Simulation summary

rock-salt HfN (space group Fm-3m), (001) surface, 6.8 Å film
functional: PBE
surface energy: 1.5 J/m²

Sb2Ga2Se4TeS (space group Pm)
functional: LDA
density of states within about 0.4 eV of the Fermi level: 0.251 states/eV per atom

α-quartz SiO2
functional: LDA
theoretical widest gap near the Fermi level: 5.487 eV
theoretical gap between filled and empty levels: 5.487 eV
experimental value: band gap 8.9 eV (hexagonal, direct)

3C-Ag(001) surface, 10.4 Å film
functional: PBE
mean distance to the nearest neighbour: 2.906 Å
distance between the film's outermost nuclei: 8.213 Å
shortest distance between two atoms: 2.900 Å

Hf3ZrN4 (space group Pm-3m), O substituting for N (next to 4 Hf and 2 Zr), 1 in 16
functional: PBEsol
remark: doubtful
substitution energy: -1.1 eV

trigonal Te (space group P3121), (0001) surface, 4.0 Å film
functional: LDA
remark: doubtful: it includes the strain energy of another functional's geometry
surface energy: 0.6 J/m²

NiAsP(010) surface (space group Pca21), 5.6 Å film
functional: PBEsol
surface energy: 0.9 J/m²

beta-BeO(001) surface, 8.1 Å film
functional: PBEsol
surface energy: 1.9 J/m²

Ag5PS4ICl (space group Pm)
functional: r2SCAN
remark: doubtful: it includes the strain energy of another functional's geometry
energy of mixing from Ag5PS4Cl2 and Ag5PS4I2 in the Amm2 structure: -3.241 meV/atom

Ti2SeS(100) surface (space group Imm2), 6.6 Å film
functional: rev-vdW-DF2
electron affinity: 4.0 eV

ZrO2 (space group Pbcn)
functional: PBE
lattice constant a: 4.990 Å
lattice constant b: 5.802 Å
lattice constant c: 5.274 Å

Ni3Ga2Sn2(001) surface (space group C2/m), 14.7 Å film
functional: LDA
work function: 4.5 eV

HfSiC2 (space group R3m)
functional: HSE06@PBE
theoretical band gap: 2.1 eV

demicheleite-(I) (BiSI) (space group Pnma), neutral Bi monovacancy (VBi), 24-atom cell, from the pure elements
functional: PBE
remark: doubtful: it includes the strain energy of another functional's geometry
formation energy: 2.8 eV

zinc-blende GaP(110) surface (space group F-43m), 3.9 Å film
functional: PBEsol
surface energy: 0.7 J/m²
experimental value: surface energy 1.9 J/m² (zinc-blende, (110) face)

YF3 (space group Pnma), (010) surface, 6.9 Å film
functional: PBE0@PBE
electron affinity: 1.2 eV

IrCuAl2 (space group Cmme), Pb substituting for Al (12-fold site), 1 in 16
functional: r2SCAN
density of states within about 0.4 eV of the Fermi level: 0.138 states/eV per atom

Ag4Al3In (space group P-6m2)
functional: PET-OMAD-S (machine-learned potential)
elastic Debye temperature: 219.3 K

InBi(100) surface (space group P4/nmm), 14.9 Å film
functional: PBE
mean distance to the nearest neighbour: 3.125 Å
distance between the film's outermost nuclei: 12.28 Å
shortest distance between two atoms: 3.096 Å

InGaTe5 (space group I-4)
functional: PET-MAD-S 1.6 (machine-learned potential)
formation energy: -0.3 eV per atom

InGaAlAs3 (space group Imm2)
functional: PBEsol
theoretical band gap: 0.5 eV

Ta3Ga2, film, in (100) orientation,, about 10 Å thick, with Cd for the outermost Ga
functional: PBEsol
mean distance to the nearest neighbour: 2.632 Å
height between the outermost atoms: 9.667 Å
distance from a replaced site to the nearest atom of the rest of the film: 2.746 Å

TaMo3N4 (space group P-3m1)
functional: PBEsol
elastic constant C33: 793.8 GPa
elastic constant C44: 240.0 GPa
Poisson's ratio (Hill average): 0.244
longitudinal speed of sound in a polycrystal: 7.912 km/s
transverse speed of sound in a polycrystal: 4.605 km/s
elastic Debye temperature: 706.0 K

CaPbHfTiO6 (space group I-4)
functional: PBE
theoretical band gap: 2.6 eV

NaCl-type GaN, neutral N monovacancy (VN), 32-atom cell, Ga-rich
functional: PBE
formation energy: 1.8 eV

Hf3ZrO8 (space group P-4m2), neutral antisite Zr on the Hf sublattice (ZrHf) (site 1 of 2), 48-atom cell
functional: PBEsol
mean outward shift of the defect site's first shell of neighbours: 0.018 Å
largest shift of a host atom: 0.019 Å

In2PO5 (space group P-1)
functional: HSE06
theoretical band gap: 3.0 eV

LiYGa4 (space group P-6m2)
functional: SCAN
density of states within about 0.4 eV of the Fermi level: 0.130 states/eV per atom

CdSnS3 (space group R3m), 2D sheet, 2 layers
functional: LDA
remark: doubtful
work function: 6.8 eV

GaNbO4(110) surface (space group C2/m), 7.2 Å film
functional: PBEsol
mean distance to the nearest neighbour: 1.837 Å
distance between the film's outermost nuclei: 6.399 Å
shortest distance between two atoms: 1.788 Å

HfZr2TiS8 (space group Amm2)
functional: HSE06
theoretical band gap: 1.7 eV

WTeMo2O12 (space group P4)
functional: r2SCAN
theoretical band gap: 1.0 eV